Computed values

Formula, Space group, Case, Theory, Computed Eg^dir [eV]
K2OsO2Cl4 (101), I4/mmm, 10.8 Å film, HSE06, 3.360